Simulation summary

CuGaBr4, 2D sheet, +2% in-plane biaxial strain
functional: PBEsol
mean distance to the nearest neighbour: 2.549 Å
height between the outermost atoms: 2.978 Å
shortest distance from Br to its first shell of neighbours: 2.475 Å
longest distance from Br to its first shell of neighbours: 2.692 Å

La2ScNb (space group Pmm2)
functional: LDA
remark: doubtful
mean distance to the nearest neighbour: 3.111 Å

GaTe, sheet, +2.4% biaxial strain in its plane
functional: PBEsol
mean distance to the nearest neighbour: 2.561 Å
height between the outermost atoms: 4.885 Å
shortest distance from Ga to its first shell of neighbours: 2.431 Å
longest distance from Ga to its first shell of neighbours: 2.691 Å

1T-titanium diselenide (space group P-3m1, #164), -3.6% (0001) biaxial strain, out-of-plane dimension fixed
functional: PBE+D3(BJ)
mean distance to the nearest neighbour: 2.513 Å
shortest distance from Ti to its first shell of neighbours: 2.513 Å
longest distance from Ti to its first shell of neighbours: 2.513 Å

Zn3O2Se (space group Imm2, #44), fixed Zn3O2S cell
functional: PBE
mean distance to the nearest neighbour: 2.051 Å
mean distance from the Se site to its 4 nearest neighbours: 2.407 Å

AlBiO3 (space group Pm-3m), on the lattice of TiBiO3
functional: PBE
mean distance to the nearest neighbour: 2.147 Å
mean distance from the Al site to its 6 nearest neighbours: 1.983 Å

CeNi2Si2 (space group I4/mmm, #139), fixed CeNi2As2 cell
functional: PBEsol
mean distance to the nearest neighbour: 2.495 Å
mean distance from the Si site to its 5 nearest neighbours: 2.388 Å

niobium phosphide (space group I41md, #109), ε = +1.6% along [110], all other strain components zero
functional: r2SCAN
mean distance to the nearest neighbour: 2.542 Å
shortest distance from Nb to its first shell of neighbours: 2.542 Å
longest distance from Nb to its first shell of neighbours: 2.577 Å

Hf2CN (space group P4/mmm, #123), -2.4% (001) biaxial strain, out-of-plane dimension fixed
functional: PBEsol
mean distance to the nearest neighbour: 2.220 Å
shortest distance from N to its first shell of neighbours: 2.220 Å
longest distance from N to its first shell of neighbours: 2.273 Å

PtSn4 (space group Ccce), +1.5% biaxial strain in the (001) plane, other dimensions held
functional: LDA
mean distance to the nearest neighbour: 2.790 Å
shortest distance from Pt to its first shell of neighbours: 2.790 Å
longest distance from Pt to its first shell of neighbours: 2.796 Å

La2S2Te (space group P-3m1), on the lattice of Nd2S2Te
functional: PBE
mean distance to the nearest neighbour: 2.898 Å
mean distance from the La site to its 4 nearest neighbours: 2.806 Å

HfSiO4 (space group F-43m), -3.6% uniaxial strain along [111], other dimensions held
functional: PBEsol
mean distance to the nearest neighbour: 1.655 Å
shortest distance from O to its first shell of neighbours: 1.607 Å
longest distance from O to its first shell of neighbours: 1.610 Å

Fe2PtNi9 (space group P4/mmm), +4.5% biaxial strain in the (100) plane, other dimensions held
functional: PBEsol
mean distance to the nearest neighbour: 2.514 Å
shortest distance from Ni to its first shell of neighbours: 2.485 Å
longest distance from Ni to its first shell of neighbours: 2.681 Å

Hf2Ti2CN3 (space group R-3m, #166), fixed Hf2Zr2CN3 cell
functional: r2SCAN
mean distance to the nearest neighbour: 2.279 Å
mean distance from the Ti site to its 6 nearest neighbours: 2.264 Å

SrCaTiMnO6 (space group Pmmm), +1.5% biaxial strain in the (001) plane, other dimensions held
functional: PBEsol
mean distance to the nearest neighbour: 2.059 Å
shortest distance from Ti to its first shell of neighbours: 1.941 Å
longest distance from Ti to its first shell of neighbours: 1.945 Å

Sn2ZrNbO6 (space group R3m), on the lattice of Sn2ZrTiO6
functional: PBEsol
mean distance to the nearest neighbour: 2.060 Å
mean distance from the Nb site to its 6 nearest neighbours: 2.001 Å

Si2GeSn (space group R3m, #160), +3% (10-10) biaxial strain, out-of-plane dimension fixed
functional: PBE
mean distance to the nearest neighbour: 2.520 Å
shortest distance from Ge to its first shell of neighbours: 2.478 Å
longest distance from Ge to its first shell of neighbours: 2.639 Å

InGaN2 (space group Cm, #8), -2.25% (010) biaxial strain, out-of-plane dimension fixed
functional: PBEsol
mean distance to the nearest neighbour: 1.967 Å
shortest distance from N to its first shell of neighbours: 1.905 Å
longest distance from N to its first shell of neighbours: 2.155 Å

Al6P5As (space group P3m1, #156), +2% (0001) biaxial strain, out-of-plane dimension fixed
functional: PBEsol
mean distance to the nearest neighbour: 2.394 Å
shortest distance from Al to its first shell of neighbours: 2.385 Å
longest distance from Al to its first shell of neighbours: 2.473 Å

In2SeS (space group P-3m1, #164), -4.5% (0001) biaxial strain, out-of-plane dimension fixed
functional: PBE+D3(BJ)
mean distance to the nearest neighbour: 2.554 Å
shortest distance from Se to its first shell of neighbours: 2.603 Å
longest distance from Se to its first shell of neighbours: 2.603 Å

h-BN (space group P63/mmc), +1% biaxial strain in the (0001) plane, other dimensions held
functional: rev-vdW-DF2
mean distance to the nearest neighbour: 1.464 Å
shortest distance from N to its first shell of neighbours: 1.464 Å
longest distance from N to its first shell of neighbours: 1.464 Å

Ti4CoNi3Si4 (space group Pm, #6), +2% (001) biaxial strain, out-of-plane dimension fixed
functional: PBE
mean distance to the nearest neighbour: 2.425 Å
shortest distance from Si to its first shell of neighbours: 2.309 Å
longest distance from Si to its first shell of neighbours: 2.690 Å

WAlB3 (space group Cm, #8), fixed CrAlB3 cell
functional: PBEsol
mean distance to the nearest neighbour: 1.903 Å
mean distance from the W site to its 11 nearest neighbours: 2.291 Å

lutetium oxyselenide (space group P-3m1, #164), fixed Pr2O2Se cell
functional: PBEsol
remark: doubtful
mean distance to the nearest neighbour: 2.403 Å